Computed values

C1 N1 Nb1 Ta1 in P3m1, P substitutional on C, P doping level: 25% by DFT-PBE -> density of states within about 0.4 eV of the Fermi level 0.389 states/eV per atom
Ga1 In1 S1 Se1 in R3m by HSE06@PBE -> calculated smallest direct gap 1.117 eV